Compound & Symmetry & Case & Method & Remark & Result \\
\hline
CaAu4Bi2 & R-3m & - & SOGGA & - & density of states within about 0.2 eV of the Fermi level 0.360 states/eV per atom \\
Ti₆NiS₂ & P-62m, hexagonal & - & LDA & - & density of states within about 0.2 eV of the Fermi level 0.587 states/eV per atom \\
Cu₂SnTe₃ & Imm2, orthorhombic & under 2 GPa & mBEEF & - & density of states within about 0.2 eV of the Fermi level 0.087 states/eV per atom \\
AsP₃ & R3m, rhombohedral & biaxial ε_∥ = -1.5%, (0001) plane & r²SCAN+D3(BJ) & - & density of states within about 0.2 eV of the Fermi level 0.137 states/eV per atom; mean in-plane stress, positive in tension 1.060 GPa \\
InMgSb & R3m, rhombohedral & biaxial ε_∥ = -3.6%, (0001) plane & rMS-RPBEl & - & density of states within about 0.2 eV of the Fermi level 0.347 states/eV per atom \\
1T-PdSe₂ & - & initial structure: 1T (octahedral) & r2SCAN & - & density of states within about 0.2 eV of the Fermi level 0.382 states/eV per atom; mean Fermi velocity 5.447 10⁵ m/s \\
TaRh₂Al & P4/mmm, tetragonal & - & rev-vdW-DF2 & - & density of states within about 0.2 eV of the Fermi level 0.512 states/eV per atom; mean Fermi velocity 5.844 10⁵ m/s \\
CoNi₂ & P-3m1, trigonal & - & BEEF-vdW & - & density of states within about 0.2 eV of the Fermi level 1.265 states/eV per atom; mean Fermi velocity 2.917 10⁵ m/s; spin polarisation near the Fermi level -75.72 %; largest spin moment on one atom 1.744 μB \\
Ta₂TiGe & Cmcm, orthorhombic & - & r2SCAN & - & density of states within about 0.2 eV of the Fermi level 0.678 states/eV per atom; shear modulus (Hill average) 56.11 GPa; Young's modulus (Hill average) 152.5 GPa; Poisson's ratio (Hill average) 0.359; longitudinal speed of sound in a polycrystal 4.593 km/s; transverse speed of sound in a polycrystal 2.155 km/s \\
Ir3Ag4Cu & P2/m & on the lattice of Co3Ag4Cu & PBEsol & - & density of states within about 0.2 eV of the Fermi level 0.975 states/eV per atom \\
V₅Se₄ & I4/m, tetragonal & under 12 GPa & vdW-DF-C09 & - & density of states within about 0.2 eV of the Fermi level 0.657 states/eV per atom \\
Ta₃Sb₄ & I4/mmm, tetragonal & keeping the Zr₃Sb₄ lattice & r2SCAN & - & density of states within about 0.2 eV of the Fermi level 0.563 states/eV per atom \\
Pd₄PtNi₅ & C2/m, monoclinic & - & BEEF-vdW & - & density of states within about 0.2 eV of the Fermi level 1.473 states/eV per atom; spin polarisation near the Fermi level -75.54 %; largest spin moment on one atom 0.795 μB \\
FeMn₂PtNi₄ & Pmmm, orthorhombic & - & optB86b-vdW & not the ground state & density of states within about 0.2 eV of the Fermi level 1.042 states/eV per atom; spin polarisation near the Fermi level -23.86 %; largest spin moment on one atom 3.374 μB \\
NbWMo6 & P4/mmm & - & HSE06 & - & density of states within about 0.2 eV of the Fermi level 0.360 states/eV per atom \\
Hf₂S & P6₃/mmc, hexagonal & - & r2SCAN & - & density of states within about 0.2 eV of the Fermi level 0.412 states/eV per atom \\
V₅Ga₄ & I4/mmm, tetragonal & biaxial ε_∥ = +2.25%, (001) plane & rMS-RPBEl & - & density of states within about 0.2 eV of the Fermi level 0.500 states/eV per atom \\
Mg₂RuIn & P6₃/mmc, hexagonal & - & LDA & - & density of states within about 0.2 eV of the Fermi level 0.526 states/eV per atom \\
CuZn₂Ge & P6₃/mmc, hexagonal & keeping the IrZn₂Ge lattice & PBEsol & - & density of states within about 0.2 eV of the Fermi level 0.315 states/eV per atom \\
IrCuZnGa & I-4m2, tetragonal & - & LDA & - & density of states within about 0.2 eV of the Fermi level 0.317 states/eV per atom; mean Fermi velocity 7.151 10⁵ m/s \\
MgCu₄In & F-43m, cubic & - & r²SCAN-L & - & density of states within about 0.2 eV of the Fermi level 0.454 states/eV per atom \\
BaLaS2Br & P4/nmm & - & r2SCAN & - & density of states within about 0.2 eV of the Fermi level 0.192 states/eV per atom \\
Ce2Se2BrCl & P-4m2 & - & PBEsol & - & density of states within about 0.2 eV of the Fermi level 2.860 states/eV per atom; spin polarisation near the Fermi level 97.76 %; largest spin moment on one atom 0.933 μB \\
MnP-type WP & - & - & HSEsol & - & density of states within about 0.2 eV of the Fermi level 0.288 states/eV per atom \\